formula & space group & system & method & remark & result \\
\hline
EtSH adsorbed on a free monolayer of h-BN & - & not dissociated, surface concentration 0.74E14 cm-2 & RPBE-D3//r2SCAN+rVV10 & not checked against measurements & adsorption energy (negative if bound) -0.32 eV \\
amorphous Ga-Zn oxide (Ga:Zn = 2:1) & - & Ga atom (neighbours O at 1.83, 1.86 and 1.87 Å; nearest metal Zn at 2.64 Å; 4.53 Å from the defect) with the most spin in its sphere at an O vacancy holding one H (charge 0; as H on metal; the missing O was bonded to 2 Ga and 1 Zn; nearest metals Ga at 1.9 Å, Ga at 2.0 Å, Zn at 2.1 Å, Ga at 2.6 Å and Zn at 3.1 Å) & HSE06 on r2SCAN geometries & a learned potential made the glass; this form is never the stable one in HSE06 & s contribution to the local spin moment in the PAW sphere 0.119 electrons; p-projected spin density integrated over the atomic PAW sphere 0.117 electrons; d-orbital spin population in the atom's PAW sphere 0.010 electrons \\
the aqueous cleavage of the Si-H bond of Si(OSiH3)3-H (a cluster model of silicon's native oxide) by water (helped by F⁻) & - & 3 further explicit waters, etchant at 1 mol/L, associative path & r2SCAN-D4/SMD//B3LYP-D4 & this method missed its lab check & complexation free energy at 25 °C (reactant complex minus separated reactants) 36.0 kJ/mol; Gibbs free energy difference ΔG at 25 °C of transition state 1 (Si-O formation accompanied by H transfer) with respect to the sum of the isolated reactants 63.2 kJ/mol; Gibbs free energy change for forming the intermediate adduct from the separated reactants at 25 °C 51.6 kJ/mol; ΔG(TS2, Si–H cleavage + H transfer) vs. separated reactants at 25 °C 71.2 kJ/mol; ΔG of the product complex vs. separated reactants (25 °C) -74.3 kJ/mol \\
a-SiCN:H with 39 at.% H (modeled as Si36N22C28H54) & - & reaction Si-H + HBr → Si-Br + H2 of one molecule with one Si-H bond, for one reaction site picked to give a low-energy transition state, where H bonded to 1 Si is displaced from Si bonded to 1 H, 2 N and 1 C, breaking a 1.5 Å bond & rev-vdW-DF2 on r2SCAN+rVV10 geometries & the same calculation in r2SCAN+rVV10 missed its lab check on reaction energies; the glass is a bond-switching model & energy of reaction (referenced to the free gas and pristine glass, with the byproduct desorbed to the gas phase, negative when favorable) -1.03 eV \\
W adatom on the bcc W(310) surface & - & bulk-terminated surface & r2SCAN & not checked against measurements & Vineyard pre-exponential factor of the jump rate across [001] 7.3 THz; magnitude of the imaginary mode frequency at the saddle point for the hop across [001] 1.8 THz \\
dissociative ionization of gas-phase GeF3Br by electron impact to give GeF2Br⁺ + F + 2e⁻ & - & - & B2GP-PLYP-D3(BJ)//ωB97X-D3(BJ) & not checked against measurements & thermodynamic threshold energy at 0 K 14.31 eV \\
C & Fd-3m & substitutional Ga & DD-RSH-CAM & this method missed its lab check on levels & 0–0 transition energy for electron capture starting from charge state 0 4.34 eV; Franck–Condon shift for electron capture at charge 0 0.21 eV; mean phonon energy ħω for electron capture at q = 0 139 meV; lower bound on the electron–phonon coupling strength (Huang–Rhys S) for electron capture at defect charge 0 1.5; classical activation energy for non-radiative electron capture by a centre of charge 0 20.57 eV; PL peak position for radiative electron capture by the 0 charge state 4.13 eV \\
B20-CoSi(001)/O (15.6 nm⁻²)/B20-CoSi(001) structure & - & listed in order from bottom to top, close-packed rows aligned in plane & r2SCAN & an idealized interface; a lower structure may exist & q_Bader(O), interlayer average -1.67 e; shortest O–Si interatomic distance 1.58 Å; shortest O–Co interatomic distance 1.96 Å \\